DFT results

r²SCAN+rVV10 run on polar orthorhombic (Pca21) ZrO2 with Ti on 6.25% of the cation sites, (001) film at -1% biaxial strain, one quasi-random Zr30Ti2O64 cell finished: ⟨Z*⟩ of Ti = 5.28 e, ⟨Z*⟩ of Zr = 5.40 e, ⟨Z*⟩ of O = -2.70 e